r2SCAN+U shifted to the HSE06 gap run on CuFeCr2O7 (P1) finished: refractive index at long wavelengths = 2.59, electronic permittivity = 6.72, refractive index at 589 nm = 3.47, birefringence at long wavelengths = 0.241, birefringence at 589 nm = 0.789, onset of direct absorption at 1 per μm = 1.99 eV
r2SCAN shifted to the HSE06 gap run on Sc(SeO3)(OH) (P-1) finished: refractive index at long wavelengths = 1.82, electronic permittivity = 3.31, refractive index at 589 nm = 1.85, birefringence at long wavelengths = 0.081, birefringence at 589 nm = 0.087, Abbe number = 39
r2SCAN shifted to the HSE06 gap + SOC run on C4H4O6Pb (P2_12_12_1) finished: refractive index at long wavelengths = 1.82, electronic permittivity = 3.30, refractive index at 589 nm = 1.85, birefringence at long wavelengths = 0.085, birefringence at 589 nm = 0.090, Abbe number = 36
r2SCAN+rVV10 shifted to the HSE06 gap run on TlGdOSe (P4/nmm) finished: refractive index at long wavelengths = 2.99, electronic permittivity = 8.97, refractive index at 589 nm = 3.64, birefringence at long wavelengths = 0.162, birefringence at 589 nm = 0.449, onset of direct absorption at 1 per μm = 1.89 eV
r2SCAN+rVV10 shifted to the HSE06 gap run on C14H11Br2N (P2_1) finished: refractive index at long wavelengths = 1.90, electronic permittivity = 3.62, refractive index at 589 nm = 1.98, birefringence at long wavelengths = 0.456, birefringence at 589 nm = 0.541, Abbe number = 14
r2SCAN+rVV10 shifted to the HSE06 gap run on AlSbO3 (P2_12_12_1) finished: refractive index at long wavelengths = 1.85, electronic permittivity = 3.41, refractive index at 589 nm = 1.89, birefringence at long wavelengths = 0.077, birefringence at 589 nm = 0.088, Abbe number = 30
r2SCAN+rVV10 shifted to the HSE06 gap run on RbNp2Cl6 (P-1) finished: refractive index at long wavelengths = 1.85, electronic permittivity = 3.41, refractive index at 589 nm = 1.94, birefringence at long wavelengths = 0.188, birefringence at 589 nm = 0.317, onset of direct absorption at 1 per μm = 2.35 eV
r2SCAN+rVV10 shifted to the HSE06 gap run on GeO (Pbcm) finished: refractive index at long wavelengths = 2.32, electronic permittivity = 5.37, refractive index at 589 nm = 2.43, birefringence at long wavelengths = 0.183, birefringence at 589 nm = 0.211, Abbe number = 15 [experiment: GeO (amorphous): refractive index 1.78]